Computed values

Q: What does MS2 give for LuTaN2 (lutetium tantalum nitride) in P63/mmc, #194 (remark: doubtful: the cell isn't fully relaxed)?
A: The average volume per atom is 11.4 Å3/atom.

Q: What does PBEsol+SOC give for CuCoPtPd intermetallic in Pmmm, #47?
A: The magnetic moment per atom is 0.64 μ_B/atom.

Task: estimate the GGA-PBEsol result for Fe3Al2Ga intermetallic in P-3m1, #164.
Answer: lowest q = 0 optical phonon frequency ν_opt (minus sign if imaginary) 149.2 cm^-1

Q: What does GGA-PBEsol give for FeSnPb intermetallic in Ima2, #46 (same cell size and shape as RuSnPb)?
A: The mean nearest-neighbor separation is 2.791 Å and the average distance from the Fe site to its 10 nearest neighbors is 2.832 Å.